Simulation summary

[SCAN+rVV10] YMg4Sr3 (space group No. 123), neutral magnesium-on-strontium antisite (next to 8 Mg, 5 Sr and 1 Y), 32-atom supercell: mean density of states in a window of roughly ±0.4 eV centred on EF = 0.883 states/eV per atom
[DFT (r2SCAN)] MoTiSiGe (space group No. 25), germanium-site bismuth, 1/8 substitution: mean density of states in a window of roughly ±0.4 eV centred on EF = 0.607 states/eV per atom
[DFT (r2SCAN)] Y4PtCu3 (space group Pmm2): mean density of states in a window of roughly ±0.4 eV centred on EF = 0.712 states/eV per atom, VRH shear modulus G = 23.37 GPa, VRH-averaged elastic modulus E = 63.83 GPa, Voigt-Reuss-Hill Poisson ratio ν_VRH = 0.365, isotropic aggregate VP = 3.945 km/s, transverse acoustic velocity vT in polycrystalline form = 1.817 km/s
[OFR2] Hf3Co2Si4 (space group No. 12), neutral cobalt-on-silicon antisite (3-fold site), 27-atom supercell: mean density of states in a window of roughly ±0.4 eV centred on EF = 0.575 states/eV per atom
[hybrid DFT (HSE06)] BiIn2Sb (space group No. 99): mean density of states in a window of roughly ±0.4 eV centred on EF = 0.265 states/eV per atom
[LAK] ZrHf3C4 (space group No. 221) (remark: doubtful: the k-mesh, or the interpolation on it, may be too coarse): mean density of states in a window of roughly ±0.4 eV centred on EF = 0.096 states/eV per atom
[r²SCAN+SOC] Pd3Se2 (space group No. 63): mean density of states in a window of roughly ±0.4 eV centred on EF = 0.589 states/eV per atom
[DFT-PBEsol] Ru2PtCoAl4 (space group P4/mmm), Fe substituting for Ru (site 1 of 2), 1 in 8: mean density of states in a window of roughly ±0.4 eV centred on EF = 0.494 states/eV per atom, spin polarization P close to the Fermi level = 0.09 %, cell spin magnetic moment = 0.398 Bohr magnetons, largest single-site spin moment (m_max) = 0.136 Bohr magnetons
[HSEsol] Sn3RuLa (space group No. 107), tin-site zinc (6-fold site), 1/15 substitution: mean density of states in a window of roughly ±0.4 eV centred on EF = 0.352 states/eV per atom
[hybrid DFT (HSE06)] Nb3Te (space group No. 223), niobium-site indium, 1/24 substitution: mean density of states in a window of roughly ±0.4 eV centred on EF = 0.460 states/eV per atom
[DFT-PBEsol] In3Zn2 (space group No. 194), neutral indium-on-zinc antisite, 30-atom supercell: mean density of states in a window of roughly ±0.4 eV centred on EF = 0.366 states/eV per atom
[DFT-PBEsol] Al2CuAg2 (space group No. 44), neutral aluminum-on-copper antisite, 35-atom supercell: mean density of states in a window of roughly ±0.4 eV centred on EF = 0.299 states/eV per atom
[DFT (r2SCAN)] Mo5V3N8 (space group No. 164), neutral molybdenum vacancy defect (site 3 of 3), 32-atom supercell: mean density of states in a window of roughly ±0.4 eV centred on EF = 0.465 states/eV per atom
[DFT-PBEsol] TiO (space group No. 6), oxygen-site sulfur (site 1 of 9), 1/18 substitution: mean density of states in a window of roughly ±0.4 eV centred on EF = 0.364 states/eV per atom
[LDA (VWN)] In2FeY6 (space group No. 189), indium-site gallium, 1/6 substitution: mean density of states in a window of roughly ±0.4 eV centred on EF = 1.355 states/eV per atom, cell spin magnetic moment = 0.028 Bohr magnetons, largest single-site spin moment (m_max) = 0.921 Bohr magnetons
[BEEF-vdW] Co2ZnGe (space group P4/mmm), Pd substituting for Co, 1 in 16 (remark: doubtful: the cells may be in different spin or electronic states, so their differences needn't come from the stated change): mean density of states in a window of roughly ±0.4 eV centred on EF = 0.592 states/eV per atom